When C11H15NO4 (P21) is calculated with r2SCAN+rVV10, the nearest-neighbour bond length d(H–O) is 1.01 Å, the nearest-neighbour bond length d(H–N) is 1.04 Å, the nearest-neighbour bond length d(C–H) is 1.08 Å, the nearest-neighbour bond length d(C–O) is 1.25 Å and the distance between nearest carbon atoms is 1.38 Å. We ran r2SCAN+rVV10 shifted to the HSE06 gap on C3H16Cd2N2O14S3 (P-1) and found that its 589 nm refractive index along an indicatrix axis inclined at 29° to a is 1.61, its 589 nm refractive index for polarization 48° off the c-axis is 1.62 and its 589 nm refractive index for polarization 52° off the c-axis is 1.62. We ran r2SCAN meta-GGA on Fe2 Pd8 Zn1 (C2/m) and found that its elastic constant C11 is 268 GPa, its elastic constant C12 is 151 GPa, its elastic constant C13 is 114 GPa, its elastic constant C22 is 210 GPa, its elastic constant C23 is 151 GPa and its elastic constant C33 is 252 GPa. When Al1 Cr6 V5 (Immm) is calculated with r2SCAN meta-GGA, the density of states at the Fermi level is 0.74 per eV per atom. When Ce2 In3 Ru2 (Pnma) is calculated with r2SCAN meta-GGA, the mean Ce Bader volume is 21.6 Å^3, the mean Ru Bader volume is 23.2 Å^3 and the mean In Bader volume is 22.5 Å^3. When C20H25NO5 (P1) is calculated with r2SCAN + spin-orbit coupling, the valence-band spin splitting is 0.00 meV and the conduction-band spin splitting is 0.00 meV. When ordered Hf1.5Zr1.5In (Pmmm) is calculated with r2SCAN meta-GGA, the 5p orbital population per In atom (occupied states) is 2.5 and the mean energy of the filled indium 5p states measured from the Fermi level is -2.53 eV. We ran r2SCAN meta-GGA on Ba1 H6 Na1 Rh1 (F-43m) and found that its average Na Bader charge is 0.87 e, its average Ba Bader charge is 1.48 e, its average Rh Bader charge is 0.08 e and its average H Bader charge is -0.41 e. When Al5 Ba2 Ge1 Sr3 (P-6m2) is calculated with r2SCAN meta-GGA, the 5p orbital population per Ba atom (occupied states) is 5.9, the mean energy of the filled barium 5p states measured from the Fermi level is -14.36 eV, the 3p orbital population per Al atom (occupied states) is 2.6, the mean energy of the filled aluminum 3p states measured from the Fermi level is -2.32 eV, the 4s orbital population per Ge atom (occupied states) is 1.8 and the mean energy of the filled germanium 4s states measured from the Fermi level is -7.31 eV. We ran r2SCAN meta-GGA on Mo1 Ta1 V1 (P4/nmm) and found that its imaginary part of the interband dielectric function at 3 eV is 20 and its imaginary part of the interband dielectric function at 5 eV is 15. We ran r2SCAN+rVV10 shifted to the HSE06 gap on Ca1 I2 (P-3m1) and found that its long-wavelength refractive index is 1.94, its high-frequency dielectric constant is 3.77, its refractive index at 589 nm is 2.00, its optical birefringence (λ → ∞) is 0.019, its double refraction for 589 nm light is 0.022 and its νd is 24. As measured, it has a refractive index of 1.8 (at 410 nm). We ran r2SCAN+rVV10 on RbMnAuTe2 (Cmme) and found that its ΔE to next VB (same spin) is 0.00 eV.